First-principles data

Ca2MnTiO5 (Ima2, no. 46) by r2SCAN+U => lead of the lowest order, collinear or not, over parallel spins 28 meV per magnetic atom